Formula  Space group  Case  Functional  Remark  Result
gaseous YMe3  -  name: trimethylyttrium  CCSD(T)//ωB97X-D3(BJ)  not checked against measurements  VIE 8.57 eV; IE_ad 7.83 eV; vertical EA 0.70 eV; adiabatic EA 0.86 eV; E(neutral) − E(anion) at the anion's equilibrium geometry 0.93 eV
rutile SnO2  P42/mnm  point defect W_Sn, energetically preferred configuration in each charge state  HSE06  not checked against measurements  relaxation volume ΔV_rel of the +1 charge state, Fermi energy at the valence band edge -3.9 Å^3; relaxation volume in charge state +1 with the Fermi level at the conduction band minimum 4.9 Å^3
amorphous SiO2 with 4.1 OH per nm²  -  reaction OH* + nPrCOOH → C4H7O2* + H2O (nPrCOOH = butanoic acid), 1.45 nm² cell  r2SCAN+rVV10  this method missed its lab check on barriers; one patch of a glass that a learned potential made; the slab has a lower form  activation energy from the adsorbed state 1.10 eV; transition-state energy relative to the separated reactants -0.23 eV
reaction Ni(Cp)* → Ni(cyclo[CCHCHCHCH])* + H* on Ni/Si-terminated NiSi(111)  -  -  r2SCAN+rVV10//rev-vdW-DF2  the same calculation in rev-vdW-DF2 missed its lab check; a much lower path may exist  ETS − EIS, with the adsorbed reactant as initial state 1.61 eV
BN  F-43m  Zn on B's site, charge -1, no free-carrier scattering, 1e20 defects/cm³  HSE06 (partly with r2SCAN force constants) + T-matrix and Boltzmann transport  the same calculation in r2SCAN missed its lab check on dopants that give free carriers; the defect's scattering is probably a little low  average rate of phonon scattering by defects at 3 THz from bond-stiffness changes alone 0.063 ns⁻¹; average rate of phonon scattering by defects at 4 THz from bond-stiffness changes alone 0.21 ns⁻¹; average rate of phonon scattering by defects at 6 THz from bond-stiffness changes alone 1.2 ns⁻¹; average rate of phonon scattering by defects at 8 THz from bond-stiffness changes alone 5.5 ns⁻¹; average rate of phonon scattering by defects at 12 THz from bond-stiffness changes alone 96 ns⁻¹; average rate of phonon scattering by defects at 16 THz from bond-stiffness changes alone 120 ns⁻¹
W substituting for Al at the Σ5 (310)[001] symmetric tilt grain boundary in CsCl-type RuAl  -  3.55 solute atoms per nm²  PBEsol + Landauer transport  the same calculation in r2SCAN missed its lab check on pure metals' clean boundaries; the solute hardly binds there; the solute's site lies off the boundary plane; may not be converged  solute-induced increase in specific grain boundary resistance 0.22 fΩ m²; AR 2.46 fΩ m²; average reflection probability R 76.4 %; specific Landauer conductance (per unit area) 0.3103 ×10¹⁵ S/m²
Cu native-oxide surrogate, Cu2O(100) with 5.6 bridging OH per square nanometer  -  reaction Ta(NMe2)5 → Ta(NMe2)4* + NMe2* (with further changes of bonds; Ta(NMe2)5 = pentakis(dimethylamido)tantalum), 1.43 nm² supercell  rev-vdW-DF2//r2SCAN+rVV10  r2SCAN+rVV10 missed its lab check on barriers; the saddle may be that of another motion  activation energy from the adsorbed state 0.60 eV; transition-state energy relative to the separated reactants -0.24 eV
cubic Y2O3  Ia-3  F on O's site, in its lowest form at each charge  DD-r2SCAN  not checked against measurements  relaxation volume ΔV_rel of the +1 charge state, Fermi energy at the valence band edge 0.8 Å^3; relaxation volume in charge state +1 with the Fermi level at the conduction band minimum 5.5 Å^3; lower bound over defect orientations of the formation energy change per unit tensile biaxial strain in the (001) plane, charge +1, Fermi level at VBM -12 meV/%; upper bound over defect orientations of the formation energy change per unit tensile biaxial strain in the (001) plane, charge +1, Fermi level at VBM -1 meV/%; lowest slope of formation energy vs. tensile strain among defect orientations, uniaxial stress along [110], charge +1, Fermi level at the valence band maximum -6 meV/%; formation energy change per unit tensile strain under [110] uniaxial stress, highest value over orientations, q = +1, EF at the valence band maximum 7 meV/%